DFT results

crystal  case  method  remark  d(Cl-H) within the group, prior to the kick [Å]  H-Cl distance at its nearest contact with the surface (before the kick) [Å]  sum of Bader charges over the group's atoms prior to recoil [e]  pre-recoil Bader charge Q_B of the Cl that receives the kick [e]
a-Al2O3 with OH (reconstructed) + 7.2 HCl nm⁻²  recoil ejection of HCl from the surface, kick along the outward normal to the group HCl as a whole, which has no covalent bonds to the surface and whose Cl is outermost, 1.11 nm² cell at 0 K  r²SCAN  a learned potential made the glass  1.30  2.18  -0.01  -0.42